When Cd1 Pb1 Sn1 Te3 (space group I4mm) is calculated with RPBE, the DOS near EF (about ±0.2 eV) is 0.133 states/eV per atom.